First-principles data

With r2SCAN+rVV10, we obtain for a surface O atom (bonded to Si, and to Si of the adsorbate; 0.1 Å above the adsorbate-free surface's top heavy atom) beside the adsorbed product of the step O-SiH(NMe2)2* + NH3 → O-SiH(NH2)(NMe2)* + HNMe2 (earlier: SiH(NMe2)3 binds at O-H and loses NMe2 as HNMe2) on α-cristobalite SiO2(101) with 4.9 single silanols per nm² (coverage 0.61 per nm²) (remark: the product may have lower forms) a r(O-Si) of 1.60 Å and a r(O_surf–Si_ads) of 1.61 Å.